## francium zirconium selenide Fr$_2$ZrSe$_3$ (Cmcm, no. 63)
r²SCAN+rVV10 results
average Fr Bader charge: 0.80 e
average Zr Bader charge: 1.97 e
average Se Bader charge: -1.19 e